First-principles data

ordered Mg0.5Zn0.5O, (11-20)-oriented film, roughly 8 Å in thickness, a {110} face of the cubic parent, outermost magnesium substituted with germanium by PBEsol => EA 3.56 eV
15R-carborundum [R3m], neutral carbon vacancy (site 5 of 5), 70 atoms per supercell by r²SCAN => mean outward displacement of first-shell atoms from the defect site -0.028 Å, maximum atomic displacement in the host lattice 0.052 Å
hexagonal TaNb2N3 [P-6m2], niobium-site antimony, 1/8 substitution by PBE => ΔE_sub 5.61 eV
SrBiO2I [Cmcm] by r²SCAN+D3(BJ) => calculated lowest direct band-gap energy E_dir 3.761 eV
InGa2As2Bi [P3m1], Sn substituting for Bi, 1 in 4 by LDA (remark: doubtful: it includes the strain energy of another functional's geometry) => ΔE_sub -0.28 eV
(11-20) rhombohedral V2CSi surface [R-3m], 5.7 Å thick film by PBE => work function 3.94 eV
monoclinic Ga3Te2Se [C2/m], freestanding sheet, number of layers: 2 by MS2 => ionisation energy 5.22 eV
monoclinic Zr2O2STe [P21] by MACE-MPA-0 (machine-learned potential) (remark: without LO-TO splitting) => ω_max(Γ) 475 cm⁻¹
orthorhombic NbMoS4 [Pmma], niobium-site bismuth, 1/4 substitution by PBE+D3(BJ) => lattice parameter a 11.85 Å, b lattice parameter 3.290 Å, unit-cell edge length c 5.747 Å, ⟨d⟩ from the doped site to its 6 NNs 2.653 Å, per-atom volume change ΔV/V0 4.378 %
tetragonal zirconium oxide sulfide, zirconium-site scandium, 1/8 substitution by r²SCAN+D3(BJ) => ΔE_sub 1.15 eV
hexagonal WNbS2Se2 [P-6m2], selenium-site arsenic, As doping level: 12.5% by vdW-DF-C09 => density of states within about 0.4 eV of the Fermi energy 0.435 states/eV per atom
monoclinic Ga5Al2As7 [Cm], neutral arsenic self-interstitial, pure-element reservoirs, 42-atom supercell by r²SCAN (remark: doubtful: it includes the strain energy of another functional's geometry) => E_f 3.63 eV
hexagonal titanium monoaluminide (TiAl) [P-6m2], (11-20)-oriented surface, 7.1 Å thick film by PBE (remark: doubtful: it includes the strain energy of another functional's geometry) => surface formation energy 1.52 J m-2
cubic Si3Sb4 [I-43d] by PBE => calculated E_gap (HOMO-LUMO) 0.000 eV
rhombohedral ScBi2AlO6 [R3], neutral aluminum on the bismuth site (site 2 of 2), pure-element reservoirs, 30-atom supercell by PBEsol => E_f -2.46 eV
monoclinic Sc5InN6 [P2/m], neutral scandium vacancy (site 2 of 3), pure-element reservoirs, 24-atom supercell by PET-OMat-S (machine-learned potential) => E_f 9.14 eV